Calculated properties

- sodium tin sulfide (Na2SnS3) [C2/m, No. 12]: HSEsol magnetic moment per atom 0.00 μB/atom
- SrThO3 [Pnma]: r2SCAN volume per atom 17.0 Å^3/atom
- Na5AuAs2 [R-3m]: HSE06 theoretical bandgap 0.90 eV
- scandium iridium indium arsenide (ScIr4InAs) [P4/mmm, No. 123]: r2SCAN modulus of elasticity in shear 57 GPa, Young's modulus E 157 GPa
- NbSeSCl2 [C2/m]: r2SCAN+rVV10 volume per atom 22.6 Å^3/atom
- Lu3O4I [R-3m]: PBE ΔHf -3.06 eV atom⁻¹
- intermetallic FeBe2 [P-62m, No. 189]: PBE compression modulus 177 GPa
- rubidium hafnium bromide (Rb2HfBr6) [P6_3mc, No. 186]: r2SCAN+rVV10 magnetic moment per atom 0.00 μB/atom
- PrN [P63mc]: r2SCAN (remark: 4f moments left out) magnetic moment per atom 0.00 μB/atom
- iron molybdenum oxide (Fe3MoO6) [R-3, No. 148]: r2SCAN+U volume per atom 10.6 Å^3/atom
- MnI2 [Ibam]: r2SCAN+U+rVV10 ρ 4.30 g cm⁻³ [experiment: MnI2 (hexagonal, P-3m1): density = 5.04 g/cm³ (298 K)]
- full-Heusler Ni2NbSn: PBE ΔHf -0.20 eV atom⁻¹
- ZnCr2Se2S2 [F-43m, No. 216]: r2SCAN ρ 4.82 g cm⁻³, decomposition energy ΔEd (compound minus competing phases) 11 meV per atom, E_coh per atom 3.73 eV atom⁻¹
- CaSiB2O6 [P1, No. 1]: HSE06 magnetic moment per atom 0.00 μB/atom
- lithium mercury vanadium oxide (LiHgVO4) [P-42_1m, No. 113]: r2SCAN+rVV10 ΔHf -1.95 eV atom⁻¹
- lithium manganese germanide (LiMn5Ge2) [R3m, No. 160]: PBE magnetic moment per atom 0.25 μB/atom
- thorium silver silicide (ThAgSi) [P6_3/mmc, No. 194]: r2SCAN ΔHf -0.48 eV atom⁻¹
- ZnMnCrO4 [C2/c], element: Mn: r2SCAN+U+V (U and V by linear response) maximum atomic moment m_max within r²SCAN+U+V 3.43 μ_B
- NaCa4(BO3)3 [Ama2, No. 40]: an optimally tuned hybrid (PBE-based) offset of the lowest direct gap above the band gap, calculated with the optimally tuned hybrid 0.00 eV, short-range HFX fraction αSR (tuned) 33.9 %, ⟨r²⟩ − ⟨r⟩² of the Wannier function used for tuning 1.01 Å²
- ordered Cs1.25Rb0.75Pt [Pm, No. 6]: HSE06 theoretical minimum direct band gap 2.44 eV
- NaHS [P213]: r2SCAN volume per atom 21.8 Å^3/atom
- PbNiTeO6 [R3, No. 146]: r2SCAN+U ΔHf -1.09 eV atom⁻¹
- full-Heusler Fe2TaAl: PBE volume per atom 12.9 Å^3/atom
- barium strontium cobalt oxide (BaSrCo2O5) [P4/mmm, No. 123]: r2SCAN+U magnetic moment per atom 0.00 μB/atom